Simulation summary

beta-tin monosulfide, +1.6% uniaxial strain along [010]; r2SCAN+rVV10; maximum first-shell bond length around tin 2.891 angstrom; strain averaged over the two transverse directions -0.131 %
Cu5Sn [Cmmm], at 12 GPa; DFT-r2SCAN; maximum first-shell bond length around tin 2.639 angstrom; (V − V0)/V0 -7.020 %
Ba2SnTe3 [C2/c], at 1.5 GPa; DFT-HSE06; maximum first-shell bond length around tin 3.256 angstrom; (V − V0)/V0 -4.492 %
Sn2Cu3Pd4 [C2/m], +1% biaxial strain in the (100) plane; DFT-r2SCAN; maximum first-shell bond length around tin 2.961 angstrom; out-of-plane strain normal to (100) -0.856 %